crystal	symmetry	method	result
rhombohedral Ag3Cl6Ni	R-3, No. 148	r2SCAN+U	silver 4d density of states at the Fermi energy per eV per silver atom 0.52; nickel 3d density of states at the Fermi energy per eV per nickel atom 0.052; chlorine 3p density of states at the Fermi energy per eV per chlorine atom 0.36
monoclinic Nb6RhTa3	P2_1/m, No. 11	r2SCAN meta-GGA	tantalum 5d density of states at the Fermi energy per eV per tantalum atom 0.81; niobium 4d density of states at the Fermi energy per eV per niobium atom 0.83; rhodium 4d density of states at the Fermi energy per eV per rhodium atom 0.39
cubic PdS8Ti4	F-43m, No. 216	r2SCAN meta-GGA	palladium 4d density of states at the Fermi energy per eV per palladium atom 0.31; titanium 3d density of states at the Fermi energy per eV per titanium atom 0.28; sulfur 3p density of states at the Fermi energy per eV per sulfur atom 0.065
Zr2Mo3Mn	R-3m	r2SCAN meta-GGA	zirconium 4d density of states at the Fermi energy per eV per zirconium atom 0.70; molybdenum 4d density of states at the Fermi energy per eV per molybdenum atom 0.55; manganese 3d density of states at the Fermi energy per eV per manganese atom 0.56
tetragonal Al2MgPd2	P4/mbm, No. 127	r2SCAN meta-GGA	palladium 4d density of states at the Fermi energy per eV per palladium atom 0.12; aluminum 3p density of states at the Fermi energy per eV per aluminum atom 0.26
tetragonal HgPa3	P4/mmm, No. 123	r2SCAN meta-GGA	protactinium 6d density of states at the Fermi energy per eV per protactinium atom 0.57; protactinium 5f density of states at the Fermi energy per eV per protactinium atom 1.48; mercury 5d density of states at the Fermi energy per eV per mercury atom 0.052
monoclinic Ni5Pd7	C2/m, No. 12	r2SCAN meta-GGA	nickel 3d density of states at the Fermi energy per eV per nickel atom 0.96; palladium 4d density of states at the Fermi energy per eV per palladium atom 0.49
rhombohedral Cu2Mg2Pd	R-3m, No. 166	r2SCAN meta-GGA	palladium 4d density of states at the Fermi energy per eV per palladium atom 0.10; copper 3d density of states at the Fermi energy per eV per copper atom 0.061
VMnRuZn	F-43m	r2SCAN meta-GGA	vanadium 3d density of states at the Fermi energy per eV per vanadium atom 0.67; manganese 3d density of states at the Fermi energy per eV per manganese atom 1.01; ruthenium 4d density of states at the Fermi energy per eV per ruthenium atom 0.70; zinc 3d density of states at the Fermi energy per eV per zinc atom 0.021
cubic Cu4ScY	F-43m, No. 216	r2SCAN meta-GGA	yttrium 4d density of states at the Fermi energy per eV per yttrium atom 1.24; scandium 3d density of states at the Fermi energy per eV per scandium atom 1.45; copper 3d density of states at the Fermi energy per eV per copper atom 0.18
orthorhombic Au3Ca3Sn2	Cmcm, No. 63	r2SCAN meta-GGA	calcium 3d density of states at the Fermi energy per eV per calcium atom 0.48; gold 5d density of states at the Fermi energy per eV per gold atom 0.10; tin 5s density of states at the Fermi energy per eV per tin atom 0.038; tin 5p density of states at the Fermi energy per eV per tin atom 0.76
tetragonal Cu4ScY5	P4/mmm, No. 123	r2SCAN meta-GGA	yttrium 4d density of states at the Fermi energy per eV per yttrium atom 0.74; scandium 3d density of states at the Fermi energy per eV per scandium atom 0.94; copper 3d density of states at the Fermi energy per eV per copper atom 0.084